crystal; functional; remark; result
the reaction CH2CO* → CH2C* + O* on Cu(111); RPBE//rev-vdW-DF2; not checked against measurements; reaction energy relative to isolated adsorbed species, without coadsorbate interactions 0.95 eV
single Cl atom adsorbed on free-standing puckered SnSe monolayer; r2SCAN+rVV10 + spin-orbit coupling; such values missed their lab check; "(−/+) charge transition level above the VBM 0.26 eV; (−/+) charge transition level below the CBM 1.04 eV; (+1/-1) charge transition level relative to the vacuum level -4.38 eV"